Simulation summary

BaTi2As2O (P4/mmm), face: (0 0 1), rich: Ba / r2SCAN / γ_(001) (most stable termination, Ba-rich limit): 0.55 J/m2